DFT results

| formula | space group | case | theory | result | lab value |
|---|---|---|---|---|---|
| PaNTe | P4/nmm, no. 129 | - | r²SCAN+D4 | shear modulus 41 GPa; Young's modulus 96 GPa | - |
| Hf2TiO6 | P42/mnm, no. 136 | - | r²SCAN+U | volume 11.8 Å³ per atom | - |
| Pb2Re2O9 | I-4, no. 82 | - | r²SCAN | density 5.97 g/cm³; energy above competing phases 17 meV/atom; cohesive energy 5.21 eV/atom | - |
| La3Cu9Zn2 | Immm, no. 71 | - | linear response in r²SCAN | electron-phonon coupling λ 0.54 | - |
| NaCaTi2W2Co4GeAs5 | Pm, no. 6 | - | r²SCAN | density 7.31 g/cm³; energy above competing phases 28 meV/atom | - |
| BaHg2Te3 | P-62m, no. 189 | (10-10) facet | r²SCAN+rVV10 | ionization energy 5.79 eV | - |
| Ca3Ti2O7 | Pbcn, no. 60 | - | r²SCAN | density 3.81 g/cm³; energy above competing phases 13 meV/atom; cohesive energy 6.35 eV/atom | Ca3Ti2O7 (Cmc21): density 3.75 g/cm³ (annealed at 1200 C) |
| gamma-germanium telluride | - | - | r²SCAN+rVV10 | density 6.22 g/cm³; energy above competing phases 46 meV/atom; cohesive energy 3.31 eV/atom | GeTe (R3m): density 6.14 g/cm³, cohesive energy 589 kJ/mol (heats of formation) |
| Pd3TeSe3 | R3m, no. 160 | spin-orbit: if heavy | the bands' velocities (r²SCAN, with PBEsol's spin-orbit correction) | plasma energy in r2SCAN, with any correction for spin-orbit coupling 4.37 eV | - |
| GeSe | Pca21 | - | r²SCAN+D4 | density 5.29 g/cm³ | GeSe (Pnma): density 5.6 g/cm³ |
| VSi(BO3)2 | R-3 | - | r²SCAN+U | shear modulus 123 GPa; Young's modulus 304 GPa | - |
| ZrW2O8 (zirconium tungstate) | P213, no. 198 | - | r²SCAN | magnetic moment 0.00 μB per atom | - |
| LaAc2BiThO4Te | P4/nmm, no. 129 | - | HSE06 | formation energy -2.97 eV per atom | - |
| MgGaAsTe | Pca21 | (010) surface | r²SCAN+rVV10 | surface energy 0.46 J/m² | - |
| RbTiTaO5 | Pnma, no. 62 | - | HSE06+D3 | calculated least direct gap 4.96 eV; calculated band gap with spin-orbit coupling 4.85 eV; density 5.77 g/cm³; energy above competing phases -10 meV/atom | - |
| ScZr5Be2B10 | P2/m, no. 10 | - | r²SCAN | bulk modulus 212 GPa | - |
| Ba4TiTa3O12 | P4/mmm, no. 123 | - | r²SCAN | contrast of the reflectance between polarisations at 633 nm 3 points; mean ε2 of the transitions between bands from 800 to 2500 nm 3.1; mean absorption of a small sphere in water from 700 to 1350 nm 45.8 μm² per μm³; mean absorption of a small sphere in water from 400 to 700 nm 4.7 μm² per μm³ | - |
| TaRu | P4/mmm | - | r²SCAN | root-mean-square Fermi velocity 5.61 10⁵ m/s | - |
| Sm4MgRh | F-43m, no. 216 | (111) facet, differently terminated | r²SCAN | surface energy 1.10 J/m² | - |
| Si2O3Br2 | R3 | temperature: 300 | Boltzmann equation in the hybrid HSE06 | mean lattice thermal conductivity in HSE06 at 300 K 0.98 W/(m K); lattice thermal conductivity in its worst direction at 300 K by the Boltzmann equation in HSE06 0.83 W/(m K); ratio of the best direction's lattice thermal conductivity to the worst's at 300 K by the Boltzmann equation in HSE06 1.27; mean width of the phonons, as a share of their frequency, at 300 K by the Boltzmann equation in HSE06 3.13 %; share of the lattice thermal conductivity that is tunnelling between modes at 300 K by the Boltzmann equation in HSE06 21.93 % | - |
| Tl2Ta2Si3O12 | P213, no. 198 | - | r²SCAN | formation energy -2.77 eV per atom | - |
| LaTiTaO6 | P312, no. 149 | - | r²SCAN | density 6.32 g/cm³; energy above competing phases 21 meV/atom; cohesive energy 7.19 eV/atom | - |
| Ti3SnO7 | P21/m, no. 11 | wavelength: 193 | HSE06 | refractive index at 193 nm on HSE06's bands 2.37; birefringence at 193 nm on HSE06's bands 0.090 | - |
| Cu14ZnSi4 | I-42d, no. 122 | - | r²SCAN, from the optical spectrum | plasma energy of the free electrons 4.26 eV | - |